Q: What does r2SCAN meta-GGA give for orthorhombic WVSi$_{2}$ (Immm)?
A: The net magnetization is 0.00 μ_B/atom.

Q: What does r2SCAN meta-GGA give for tetragonal MoCuCsS$_{4}$ (I$\bar{4}$)?
A: The density is 3.67 g cm⁻³, the energy above the convex hull of competing phases is -14 meV/atom and the atomisation energy per atom is 4.05 eV/atom.